Compound; Space group; Case; Functional; Remark; Result
perovskite-phase SrTiO3 with Ca occupying 4 of the Sr sites in 8 formula units; -; one quasi-random cell, (001) film at +3% biaxial strain, space group Pm, pseudocubic axes a ≤ b, single domain at 0 K and fixed strain; r2SCAN+rVV10 with PBEsol's Born charges and ε∞; "this method missed its lab check; the perovskite cell's tilts and polarity may come from its cation order; for one orientation of the dopants; the cell is polar, so this may be a frozen ferroelectric's response; omits the quantum motion that keeps real SrTiO3 non-polar"; "lowest principal static permittivity 24.6; middle principal static permittivity 46.9; highest principal static permittivity 58.5"
CH3N(CH2)CH3(ads) → CH3N(CH)CH3(ads) + H(ads) on Al-terminated Al3Ti(110); -; -; RPBE//rev-vdW-DF2; not checked against measurements; reaction energy (each species adsorbed separately) 0.89 eV
gas-phase dissociative ionization e⁻ + TiCl3(StBu) → TiCl2(StBu)⁺ + Cl + 2 e⁻; -; -; ωB97M-V//ωB97X-D3(BJ); not checked against measurements; thermochemical threshold energy at 0 K 11.41 eV
CoAl; Pm-3m; free-standing 0.8 nm thick (110) film, 4 atomic layers, 300 K, current along [001]; DFT (PBEsol); not checked against measurements; "ballistic conductance per width (Fermi level shifted by -0.2 eV) 10.8 G₀/nm; ballistic conductance per width (Fermi level shifted by -0.1 eV) 10.6 G₀/nm; ballistic conductance per width (Fermi level shifted by +0.1 eV) 8.37 G₀/nm; ballistic conductance per width (Fermi level shifted by +0.2 eV) 7.96 G₀/nm"
the gas-phase ligand exchange Ti(N(CH3)2)4 + AlH(CH3)2 → TiH(N(CH3)2)3 + Al(N(CH3)2)(CH3)2; -; -; collision-limit rate theory on PW6B95-D3(BJ)//ωB97X-D3(BJ); "not checked against measurements; no saddle was found, and the real rate may be far lower"; "log10 of an upper bound on the rate constant in cm³ molecule⁻¹ s⁻¹ (100 °C, high-pressure limit) -10.0; log10 of an upper bound on the rate constant in cm³ molecule⁻¹ s⁻¹ (200 °C, high-pressure limit) -9.9; log10 of an upper bound on the rate constant in cm³ molecule⁻¹ s⁻¹ (300 °C, high-pressure limit) -9.8; log10 of an upper bound on the rate constant in cm³ molecule⁻¹ s⁻¹ (400 °C, high-pressure limit) -9.7"
fluorite calcium fluoride; -; O_F, lowest-energy configuration for each charge state; DD-r2SCAN; "a doubtful state; not checked against measurements"; "relaxation volume (charge +1, Fermi level at the valence band top) 6.9 Å³; relaxation volume (charge +1, Fermi level at the conduction band bottom) 18.3 Å³; slope of the formation energy with tensile biaxial strain in the (001) plane (charge +1, Fermi level at the valence band top, minimum over orientations) -116 meV/%; slope of the formation energy with tensile biaxial strain in the (001) plane (charge +1, Fermi level at the valence band top, maximum over orientations) -30 meV/%; slope of the formation energy with tensile strain under uniaxial stress along [110] (charge +1, Fermi level at the valence band top, minimum over orientations) -57 meV/%; slope of the formation energy with tensile strain under uniaxial stress along [110] (charge +1, Fermi level at the valence band top, maximum over orientations) -8 meV/%"
AbC CbA-stacked bilayer PtSe2 with antiparallel layer orientation; -; +2% equibiaxial strain, bottom-up stacking notation, uppercase anions; rev-vdW-DF2; "not checked against measurements; sensitive to the choice of valence shells"; "energy relative to AbC AcB stacking 147.02 meV per unit cell; interlayer spacing between the facing atomic planes 3.728 Å"
BH2F adsorbed on the Rh (211) facet; -; -; r2SCAN+rVV10//rev-vdW-DF2; "the same calculation in rev-vdW-DF2 missed its lab check; some starts fell apart, so it may be short-lived; the slab's lower magnetic state isn't used"; "adsorption energy (negative if bound) -2.43 eV; formation energy (against BH3(g), HF(g) and H2(g)) -3.85 eV"
aqueous cleavage of the Ge-N bond of Ge(OH)3-NHGeH3 (a cluster model of germanium oxynitride) by acid hydrolysis with H3O⁺; -; 3 extra explicit H2O, [etchant] = 1 M, associative pathway; ωB97M-V/SMD//B3LYP-D4; "this method missed its lab check; the change with temperature is unreliable"; "Gibbs energy barrier at 80 °C (largest rise from the reactants or any minimum reached first) 49.1 kJ/mol; log10 of the Eyring rate per bond in s⁻¹ (80 °C, 1 mol/L of etchant) 5.6; Gibbs energy barrier at 160 °C (largest rise from the reactants or any minimum reached first) 63.8 kJ/mol; log10 of the Eyring rate per bond in s⁻¹ (160 °C, 1 mol/L of etchant) 5.3"
gaseous SiMe3(acac); -; name: (acetylacetonato)trimethylsilane; ωB97X-D3(BJ); -; "largest C-Si-O angle 142 degrees; O-Si-O angle 39 degrees"
MoO2(C2H4)Cl* → MoO2Cl* + C2H4* on Mo(110); -; -; rev-vdW-DF2; this method puts whole depositions too far uphill; reaction energy (each species adsorbed separately) -0.19 eV
silicon (Si); -; Ga_Si–B_Si complex, charge -1, spin 1/2, about C3v symmetry, nucleus: Si with 4 Si at 2.36 Å, 6.47 Å from the atom with the most spin, mean of 3 alike; r2SCAN on HSE06 geometries; "probably depends on the cell's size; the isotropic part lacks core polarization"; "isotropic ²⁹Si hyperfine coupling a -3.66 MHz; axial ²⁹Si hyperfine coupling b (A∥ = a + 2b) -1.78 MHz"